RPA@r2SCAN predicts that Pb3GeO in Pm-3m has a formation energy from the elements of -0.16 eV/atom.